First-principles data

Ra3P2S8 (P-3m1)
functional: r2SCAN+rVV10 shifted to the HSE06 gap
ordinary-ray index of refraction at a wavelength of 589 nm: 2.25
n (E ∥ c, λ = 589 nm): 2.30

Ba2CrUS6 (C2/m)
functional: r2SCAN shifted to the HSE06 gap
principal refractive index at 589 nm (axis inclined 58° to c): 3.41
refractive index n_b at 589 nm: 3.49
principal refractive index at 589 nm (22° from a): 3.52

RbV2O4(IO3)3 (Ima2)
functional: r2SCAN shifted to the HSE06 gap
a-axis refractive index at 589 nm: 2.56
refractive index n_b at 589 nm: 2.16
n (E ∥ c, λ = 589 nm): 2.15

PaPuMoO6 (P-31c)
functional: r2SCAN shifted to the HSE06 gap
ordinary-ray index of refraction at a wavelength of 589 nm: 1.09
n (E ∥ c, λ = 589 nm): 0.50

CsVOF4 (Pnma)
functional: r2SCAN shifted to the HSE06 gap
a-axis refractive index at 589 nm: 1.70
refractive index n_b at 589 nm: 1.61
n (E ∥ c, λ = 589 nm): 1.65

Sr2MgSnO5 (Cmc21)
functional: r2SCAN shifted to the HSE06 gap
a-axis refractive index at 589 nm: 1.92
refractive index n_b at 589 nm: 1.91
n (E ∥ c, λ = 589 nm): 1.85

Rb2TaNiS4 (Fddd)
functional: r2SCAN+rVV10 shifted to the HSE06 gap
a-axis refractive index at 589 nm: 2.33
refractive index n_b at 589 nm: 2.11
n (E ∥ c, λ = 589 nm): 2.02

BiIrF8 (P21/m)
functional: r2SCAN+rVV10 shifted to the HSE06 gap
principal refractive index at 589 nm (axis inclined 20° to c): 1.79
principal refractive index at 589 nm (37° from a): 1.82
refractive index n_b at 589 nm: 1.90

C2HO2Br3 (C2/c)
functional: r2SCAN+rVV10 shifted to the HSE06 gap
refractive index n_b at 589 nm: 1.79
principal refractive index at 589 nm (axis inclined 5° to c): 1.79
refractive index nearly perpendicular to (100) at a wavelength of 589 nm: 1.91

Ba4RhAsI2 (P2/m)
functional: r2SCAN+rVV10 shifted to the HSE06 gap
refractive index n_b at 589 nm: 3.26
refractive index n for 589 nm light polarised normal to (001): 3.40
a-axis refractive index at 589 nm: 4.01

Sr2ScInTe5 (Cmc21)
functional: r2SCAN+rVV10 shifted to the HSE06 gap
a-axis refractive index at 589 nm: 3.50
refractive index n_b at 589 nm: 3.23
n (E ∥ c, λ = 589 nm): 3.52

Sr2PbCl6 (P42/mnm)
functional: r2SCAN shifted to the HSE06 gap + spin-orbit coupling
ordinary-ray index of refraction at a wavelength of 589 nm: 1.77
n (E ∥ c, λ = 589 nm): 1.82

CuFeCr2O7 (P1)
functional: r2SCAN+U shifted to the HSE06 gap
index of refraction at 589 nm along a principal axis tilted 42° from b: 3.04
principal refractive index at 589 nm (axis inclined 39° to c): 3.52
index of refraction at 589 nm along a principal axis tilted 48° from b: 3.83

RbLi2BiCl6 (R-3)
functional: r2SCAN+rVV10 shifted to the HSE06 gap
ordinary-ray index of refraction at a wavelength of 589 nm: 1.82
n (E ∥ c, λ = 589 nm): 1.78

CuSeO3 (P-1)
functional: r2SCAN shifted to the HSE06 gap
index of refraction at 589 nm along a principal axis tilted 27° from b: 1.93
principal refractive index at 589 nm (axis inclined 43° to c): 2.01
principal refractive index at 589 nm (27° from a): 2.17

C11H13N5O4 (P21)
functional: r2SCAN+rVV10 shifted to the HSE06 gap
refractive index n_b at 589 nm: 1.67
principal refractive index at 589 nm (21° from a): 1.68
principal refractive index at 589 nm (axis inclined 24° to c): 1.89